First-principles data

| Crystal | Case | Theory | Remark | Mean Born dynamical charge of calcium in the a direction [e] | Average Born dynamical charge of Ca along b [e] | Average Born effective charge of Ca along the c axis [e] | Mean Born dynamical charge of neodymium in the a direction [e] | Average Born dynamical charge of Nd along b [e] | Average Born effective charge of Nd along the c axis [e] |
|---|---|---|---|---|---|---|---|---|---|
| 8-formula-unit CaTiO3 perovskite supercell with 6 Nd substituted for Ca and 6 Al for Ti | one quasi-random cell, stress-free, space group Pm, pseudocubic axes a ≤ b ≤ c | PBEsol on r2SCAN+rVV10 geometries | not checked against measurements | 2.48 | 2.89 | 2.76 | 4.04 | 4.20 | 4.17 |